First-principles data

| compound | symmetry | functional | remark | E_form [eV atom⁻¹] |
|---|---|---|---|---|
| rhombohedral PdCo3Ni3 | R3m | BEEF-vdW | doubtful: it includes the strain energy of another functional's geometry | 0.08 |